Compound, Space group, Method, Result
C10H14N3NaO5S, P-1, r2SCAN+rVV10, single-crystal elastic constant C45 7.7 GPa; single-crystal elastic constant C46 -1.0 GPa; single-crystal elastic constant C56 -4.8 GPa
BiAsN, Cm, r2SCAN+rVV10, atomic volume 29.1 Å^3/atom
Hf-Co-Zn compound HfCo6Zn5, "Cmmm, #65", DFT (r2SCAN), atomic volume 12.6 Å^3/atom
GaGeBr, "Cmcm, #63", r2SCAN+rVV10, abs(CQ) for Ge 8.62 MHz; highest nuclear quadrupole resonance frequency of germanium 1.43 MHz; EFG tensor eigenvalue Vzz for Br -30.1 ×10²¹ V/m²; electric field gradient asymmetry η at the bromine nucleus 0.56; abs(CQ) for Br 225 MHz; highest nuclear quadrupole resonance frequency of bromine 118 MHz
Zr4RhSi, I422, DFT (r2SCAN), n(Zr 4d) per atom summed over filled states 3.1; band center ε_4d − EF of occupied Zr states -1.67 eV; n(Rh 4d) per atom summed over filled states 8.3; band center ε_4d − EF of occupied Rh states -3.25 eV; n(Si 3p) per atom summed over filled states 3.0; band center ε_3p − EF of occupied Si states -3.04 eV
C12H12I3N2Sb, P-1, hybrid DFT (HSE06), computed band gap Eg 2.92 eV
Sc4Pd2CuGa, R-3m, DFT (r2SCAN), interband part of Im ε(ω) at a photon energy of 3 eV 7.1; interband part of Im ε(ω) at a photon energy of 5 eV 12
AmTiSi3O9, "P-6c2, #188", r2SCAN+U, magnetic polarization J 0.45 T; spin polarisation at the Fermi level 100 %